Computed values

At the binary-encounter-Bethe (BEB) theory on Hartree-Fock orbitals with an ωB97M-V threshold level, gaseous LaH3 (name: lanthanum trihydride) (remark: not checked against measurements; Hartree-Fock's electronic state may differ from DFT's) shows a total electron-impact ionization cross section at 10 eV of 0.445 Å², a total electron-impact ionization cross section at 12 eV of 1.86 Å², a total electron-impact ionization cross section at 15 eV of 3.66 Å², a total electron-impact ionization cross section at 20 eV of 5.61 Å², a total electron-impact ionization cross section at 30 eV of 7.36 Å² and a total electron-impact ionization cross section at 50 eV of 8.27 Å². At the r2SCAN+rVV10 level, polar orthorhombic (Pca21) ZrO2 with Y on 6.25% of the cation sites and compensating vacancies on 1.56% of the O sites (stress-free, one quasi-random Zr30Y2O63 cell) shows a density of 5.942 g/cm³ and an effective polar phonon frequency of 298 cm-1. According to optB88-vdW//rev-vdW-DF2, the reaction SiH3OCH(CH2N(CH3)2)(CH3)* → dmap* + SiH3* on Ni/Si-terminated NiSi(010) (axes b < a < c) (dmap: 1-dimethylamino-2-propoxide) (remark: not checked against measurements; a pose with a barely broken bond is lower) has a reaction energy (each species adsorbed separately) of -0.83 eV. According to LDA, wurtzite-structure GaN with 16.7% of its cation sites occupied by Lu ((0001) film, -3% epitaxial strain, one Ga40Lu8N48 SQS supercell, single-domain state) (remark: not checked against measurements) has a piezoelectric constant e33 of 0.60 C/m², a piezoelectric constant e31 of -0.65 C/m², a piezoelectric constant e15 of -0.49 C/m² and a piezoelectric constant e31,f of a clamped film of -0.87 C/m².